| Crystal | Space group | Case | Method | Remark | Result |
|---|---|---|---|---|---|
| Cu$_{2}$SnSeS$_{2}$ | Cmc2$_{1}$ | n-type carriers | r2SCAN+SOC | The undoped crystal's own electrons and holes change the coefficient by 10 μV/K or more up to 10¹⁸ per cm³ at 300 K, up to 10¹⁹ at 600 K and up to 10²⁰ at 900 K, and the second set's often at heavier doping and lower temperature too. Those values hang on the gap, and on giving electrons and holes the same relaxation time. r2SCAN usually makes a gap too narrow. HSE06 gives these bands a gap of 0.60 eV | 900 K Seebeck coefficient when doped to 1e+18 carriers per cubic centimeter -64 uV/K; 900 K Seebeck coefficient when doped to 1e+19 carriers per cubic centimeter -79 uV/K; 900 K Seebeck coefficient when doped to 1e+20 carriers per cubic centimeter -150 uV/K; 900 K Seebeck coefficient when doped to 1e+21 carriers per cubic centimeter -107 uV/K |
| Al$_{2}$BiAs | I$\bar{4}$2d | T/K = 300 | r2SCAN+rVV10 | - | median mean free path of heat-carrying phonons 350 nm; v$_{median}$ of heat-carrying phonons 2.1 km s⁻¹; median phonon lifetime (heat-carrying modes) 150 ps |
| Al$_{2}$SeS$_{2}$ | I4$_{1}$md | - | r2SCAN+rVV10 | - | heat capacity per unit mass at constant volume and 298 K 0.538 kJ/(kg K) |
| BaAg$_{2}$SnSe$_{2}$S$_{2}$ | C2 | n-type carriers | r2SCAN+SOC | The undoped crystal's own electrons and holes change the coefficient by 10 μV/K or more up to 10¹⁸ per cm³ at 900 K, and the second set's often at heavier doping and lower temperature too. Those values hang on the gap, and on giving electrons and holes the same relaxation time. r2SCAN usually makes a gap too narrow. HSE06 gives these bands a gap of 1.10 eV | maximum S²σ/τ at 300 K 4.3 ×10¹⁰ W/(m K² s); maximum S²σ/τ at 600 K 9.0 ×10¹⁰ W/(m K² s); maximum S²σ/τ at 900 K 12 ×10¹⁰ W/(m K² s) |